DFT results

compound; system; functional; remark; result
short-circuited SrRuO3/BaTiO3/SrRuO3 (001) capacitor with a tetragonal P4mm film and RuO2-terminated electrodes; 21 cation planes thick, ending in BaO, cubic perovskite SrRuO3 strained to fit the film, abrupt single-domain model, at the interface that the polarization points away from; r2SCAN+rVV10; not checked against measurements; "O(film)–Ru(electrode) contacts per unit interface area 6.4 per nm²; shortest contact distance between film O and electrode Ru atoms 1.97 Å; average O(film)–Ru(electrode) contact distance 1.97 Å; Ba(film)–O(electrode) contacts per unit interface area 25.4 per nm²; shortest contact distance between film Ba and electrode O atoms 2.89 Å; average Ba(film)–O(electrode) contact distance 2.89 Å"
t-BaTiO3(001) (space group P4mm) between Ru-terminated RuAl(001) electrodes in short circuit; 16 cation planes thick, ending in TiO2 below and BaO above, CsCl-type RuAl strained to fit the film, abrupt single-domain model, polarized toward the top interface, at the interface that the polarization points toward; r2SCAN+rVV10; "not checked against measurements; the electrode is strained by up to 5.9%"; "O(film)–Ru(electrode) contacts per unit interface area 6.4 per nm²; shortest contact distance between film O and electrode Ru atoms 2.34 Å; average O(film)–Ru(electrode) contact distance 2.34 Å; Ba(film)–Ru(electrode) contacts per unit interface area 31.8 per nm²; shortest contact distance between film Ba and electrode Ru atoms 2.68 Å; average Ba(film)–Ru(electrode) contact distance 3.48 Å"
Ru/o-Hf0.5Zr0.5O2/Ru stack in short circuit ((111)-oriented Pca2_1 film, (0001)-oriented metal); 6 cation planes thick, ordered alloy, hcp Ru strained to fit the film, abrupt single-domain model, polarization counted from cubic fluorite, with 1/4 O added for each outermost cation at its top interface, polarized away from the top interface, at the interface that the polarization points toward; r2SCAN+rVV10; not checked against measurements; "O(film)–Ru(electrode) contacts per unit interface area 6.6 per nm²; shortest contact distance between film O and electrode Ru atoms 2.04 Å; average O(film)–Ru(electrode) contact distance 2.09 Å; Zr(film)–Ru(electrode) contacts per unit interface area 17.7 per nm²; shortest contact distance between film Zr and electrode Ru atoms 2.95 Å; average Zr(film)–Ru(electrode) contact distance 3.40 Å"
a shorted capacitor of tetragonal (P4mm) PbZr0.5Ti0.5O3 (001) between O-ended RuO2(101) electrodes; 11 cation planes thick, ending in PbO, ordered alloy, rutile RuO2 strained to fit the film, single domain, at the interface that the polarization points away from; r2SCAN+rVV10; "not checked against measurements; the electrode is strained by up to 5.5%; an interface reacted; the film reconstructed here"; "O(film)–Ru(electrode) contacts per unit interface area 6.3 per nm²; shortest contact distance between film O and electrode Ru atoms 1.84 Å; average O(film)–Ru(electrode) contact distance 2.04 Å; Pb(film)–O(electrode) contacts per unit interface area 4.2 per nm²; shortest contact distance between film Pb and electrode O atoms 2.43 Å; average Pb(film)–O(electrode) contact distance 2.47 Å"
a shorted capacitor of tetragonal (P4mm) PbTiO3 (001) between RuO2-ended SrRuO3(001) electrodes; 17 cation planes thick, ending in PbO, cubic perovskite SrRuO3 strained to fit the film, abrupt single-domain model, with Ba in place of all the outermost cations at its top interface, polarized toward the top interface, at the interface that the polarization points away from; r2SCAN+rVV10; not checked against measurements; "O(film)–Ru(electrode) contacts per unit interface area 6.6 per nm²; shortest contact distance between film O and electrode Ru atoms 1.96 Å; average O(film)–Ru(electrode) contact distance 1.96 Å; Pb(film)–Ru(electrode) contacts per unit interface area 26.6 per nm²; shortest contact distance between film Pb and electrode Ru atoms 3.50 Å; average Pb(film)–Ru(electrode) contact distance 3.50 Å"